DFT results

Crystal  Space group  Functional  Remark  Result
In2Si2O7  P2_1/c, No. 14  a fit to the RPA's screening (on r2SCAN's bands)  -  screening wavenumber 1.42 Å⁻¹
tetragonal Mo5Ge3(110)/orthorhombic SrH2(100)  -  r2SCAN+rVV10  -  shortest distance across the interface 1.83 angstrom; interfacial dipole 1.27 eV
cubic Xe(110)/orthorhombic BeO2H2(001), coincidence cell 2  -  r2SCAN+rVV10  -  work of separation 0.126 J m-2; shortest distance across the interface 3.23 angstrom; interfacial dipole -0.150 eV
hexagonal Yb3Si5(10-10)/tetragonal La2O2Te(101)  -  r2SCAN+rVV10  -  shortest distance across the interface 2.28 angstrom; interfacial dipole 1.51 eV
orthorhombic NiSi(111)/tetragonal GeO2(100)  -  r2SCAN+rVV10  this method failed a lab check: work of separation  work of separation 1.42 J m-2
cubic SrTiO3(100)/orthorhombic ThS2(100)  -  r2SCAN+rVV10  -  work of separation 1.15 J m-2; shortest distance across the interface 2.25 angstrom; interfacial dipole -1.64 eV
1L-WSeTe/1L-HfSe2  -  HSE06 with r2SCAN's spin-orbit shift  unreliable, as it has next to no gap  computed bandgap of HfSe2 1.13 eV; computed bandgap of WSeTe 1.49 eV
F-43m LiAlSi(100) on Fm-3m CaSe(100)  -  r2SCAN+rVV10  -  work of separation 1.25 J m-2; shortest distance across the interface 2.48 angstrom; interfacial dipole 1.32 eV
orthorhombic Cu2ZnSiS4(010)/tetragonal Cu2HgSiTe4(103) heterostructure  -  r2SCAN+rVV10 with HSE06 band edges  -  valence band offset ΔEv (positive if lower in Cu2HgSiTe4) -0.906 eV; conduction band offset ΔEc (positive if lower in Cu2HgSiTe4) 1.10 eV
monoclinic TaTe2(20-1)/rhombohedral La4Ti3O12(01-12)  -  r2SCAN+rVV10  -  shortest distance across the interface 3.04 angstrom; interfacial dipole 0.658 eV
hexagonal WS2(0001)/cubic NaBr(100) heterostructure  -  r2SCAN+rVV10 with HSE06 band edges  -  valence band offset ΔEv (positive if lower in NaBr) 1.38 eV; conduction band offset ΔEc (positive if lower in NaBr) -2.45 eV
tetragonal ZnSnP2(110)/cubic La2Hf2O7(110)  -  r2SCAN+rVV10  -  work of separation 0.821 J m-2; shortest distance across the interface 2.03 angstrom; interfacial dipole 1.51 eV
cubic CaTe(100)/tetragonal CuAlS2(110)  -  r2SCAN+rVV10  -  work of separation 0.457 J m-2; shortest distance across the interface 2.70 angstrom; interfacial dipole -1.13 eV
cubic V(110)/hexagonal MoSe2(0001)  -  r2SCAN+rVV10 with HSE06 band edges  this method failed a lab check: a barrier's change between two metals on one substrate  Schottky barrier to the conduction band 0.660 eV; Schottky barrier to the valence band 0.742 eV
cubic Cu(100)/orthorhombic Y3TaO7(010)  -  r2SCAN+rVV10 with HSE06 band edges  this method failed a lab check: a barrier's change between two metals on one substrate  Schottky barrier to the conduction band 2.15 eV; Schottky barrier to the valence band 2.91 eV
cubic La2Zr2O7(110)/cubic LiI(110) heterostructure  -  r2SCAN+rVV10 with HSE06 band edges  -  valence band offset ΔEv (positive if lower in LiI) -1.35 eV; conduction band offset ΔEc (positive if lower in LiI) -0.762 eV
1L-PbI2/1L-HfSSe  -  r2SCAN+rVV10  -  Eb 10.5 meV Å⁻²; vertical distance between the layers 3.59 angstrom; interfacial dipole -0.0717 eV
Fm-3m K2PtCl6(110) on P213 RuSi(110)  -  r2SCAN+rVV10  -  work of separation 0.553 J m-2; shortest distance across the interface 2.20 angstrom; interfacial dipole 0.267 eV
SrCu2S2  I4_1/amd, No. 141  DFT-r2SCAN  -  magnetization M 0.00 μB/atom
monolayer GaSe on Zn(0001)  -  r2SCAN+rVV10 with HSE06 band edges  this method failed a lab check: a barrier's change between two contacts, against spectra  Schottky barrier to the conduction band 0.707 eV; Schottky barrier to the valence band 2.28 eV
I-42d ZnSnAs2(100) on Fd-3m C(100)  -  r2SCAN+rVV10  -  shortest distance across the interface 1.99 angstrom
P-62m TaN(10-10) on Cmc21 BaZnF4(110)  -  r2SCAN+rVV10 with HSE06 band edges  this method failed a lab check: a barrier's change between two metals on one substrate  Schottky barrier to the valence band 6.29 eV
Ge/Si0.46875Ge0.53125 heterojunction, pseudomorphic on Si0.46875Ge0.53125(001)  -  HSE06 with spin–orbit coupling  -  conduction band offset ΔEc (positive if lower in Ge) -0.208 eV; valence band offset ΔEv (positive if lower in Si0.46875Ge0.53125) 0.487 eV; computed bandgap of Ge 0.685 eV; computed bandgap of Si0.46875Ge0.53125 0.964 eV
cubic VN(100)/cubic Co2MnAl(100)  -  r2SCAN+rVV10  -  shortest distance across the interface 1.89 angstrom